Formula & Symmetry & Case & Functional & Result \\
\hline
In$_2$AlAs$_2$Sb & P3m1, trigonal & at 2 gigapascals & GGA-PBE & lowest zone-center optical phonon frequency (negative if imaginary) 24.20 cm⁻¹ \\
LaBi2FeO6 & R3 & - & PET-OMat-S (machine-learned potential) & volume 15.4 Å3/atom \\